Computed values

According to HSE06, the complex formed by a Ga vacancy defect and Fe at the Ga position in α-GaN has a (2-/3-) triple acceptor level above the valence band of 2.19 eV and a (2-/3-) triple acceptor level below the conduction band of 1.00 eV. At the r²SCAN with HSE06 band edges level, C on O's site in Na3AgO2 (Ibam) shows a (+/0) donor level above the valence band of 1.02 eV, a (+/0) donor level below the conduction band of 1.26 eV, a (0/-) acceptor level above the valence band of 1.99 eV and a (0/-) acceptor level below the conduction band of 0.29 eV. At the r²SCAN with HSE06 band edges level, In at the Si position in cubic RuFeTiSi (F-43m) shows a (0/-) acceptor level above the valence band of 0.00 eV and a (0/-) acceptor level below the conduction band of 1.37 eV. According to HSE06, Si on Al's site in ZnAlAsS (R3m) has a (+/0) donor level above the valence band of 2.24 eV and a (+/0) donor level below the conduction band of 0.03 eV. According to DD-RSH-CAM, a Sc-on-W antisite defect in monoclinic WScN3 (P21/m) has a (-/3-) transition level above the valence band of 1.92 eV and a (-/3-) transition level below the conduction band of 0.98 eV. At the HSE06 level, Br at the Se position in monoclinic SiSe2 (P21/c) (at (0.49, 0.19, 0.73) on a 4e lattice site) shows a (+/0) donor level above the valence band of 2.03 eV, a (+/0) donor level below the conduction band of 1.21 eV, a (0/-) acceptor level above the valence band of 2.15 eV and a (0/-) acceptor level below the conduction band of 1.09 eV. According to r²SCAN with HSE06 band edges, an O interstitial in triclinic ordered Hf0.875Ti0.125O2 (P1) (remark: further charges may be stable) has a (+/0) donor level above the valence band of 1.24 eV, a (+/0) donor level below the conduction band of 3.51 eV, a (0/2-) transition level above the valence band of 1.97 eV and a (0/2-) transition level below the conduction band of 2.78 eV. At the HSE06 level, N at the O position in triclinic Ta2Bi4O11 (P-1) (2i position, fractional coordinates 0.09, 0.61, 0.12) (remark: further charges may be stable) shows a (3+/-) transition level above the valence band of 1.27 eV and a (3+/-) transition level below the conduction band of 2.79 eV. According to HSE06, Al on Zn's site in AgZn3GaS5 (P1) (site 1a at 0.5 0.34 1.0) has a (+/0) donor level above the valence band of 2.82 eV and a (+/0) donor level below the conduction band of 0.04 eV. According to r²SCAN+rVV10 with HSE06 band edges, a H interstitial in rhombohedral Sn2O3 (R-3) has a (+/-) transition level above the valence band of 1.87 eV and a (+/-) transition level below the conduction band of 1.34 eV. According to HSE06, a Ta vacancy defect in wolframite-type TaGaO4 (P2/c) has a (3+/2+) triple donor level above the valence band of 1.08 eV, a (3+/2+) triple donor level below the conduction band of 4.11 eV, a (0/-) acceptor level above the valence band of 2.10 eV, a (0/-) acceptor level below the conduction band of 3.08 eV, a (-/5-) transition level above the valence band of 2.63 eV and a (-/5-) transition level below the conduction band of 2.55 eV. According to r²SCAN with HSE06 band edges, In on S's site in ScInS2 (R-3m) (remark: further charges may be stable) has a (3+/-) transition level above the valence band of 0.41 eV, a (3+/-) transition level below the conduction band of 0.42 eV, a (-/3-) transition level above the valence band of 0.71 eV and a (-/3-) transition level below the conduction band of 0.12 eV.